Simulation summary

r2SCAN+rVV10 run on Ga/1H-WS2 monolayer with one upper-face S monovacancy (one Ga atom, no substrate) (remark: this method missed its lab check) finished: −ΔE_ads at the most stable site, relative to the free atom = 2.28 eV, ETS − E_free atom for penetration through the sheet = 3.31 eV, formation energy at the most stable site, referenced to bulk Ga = 0.75 eV, transition-state energy of through-layer migration, bulk gallium as reference = 6.34 eV, energy at the most stable site relative to an adatom on the pristine sheet = -1.32 eV, energy of the penetration transition state referenced to the adatom on the pristine sheet = 4.27 eV